DFT results

r2SCAN on HSE06 geometries run on MgO in Fm-3m, Fe on Mg's site, charge +2, spin 2, about D4h symmetry, nucleus: Mg with 6 O at 2.05 to 2.16 Å, 3.01 Å from the atom with the most spin, mean of 8 alike (remark: the isotropic part lacks core polarization) finished: A_iso(²⁵Mg) = -0.17 MHz, axial component b of the ²⁵Mg hyperfine tensor (A∥ = A_iso + 2b) = -0.18 MHz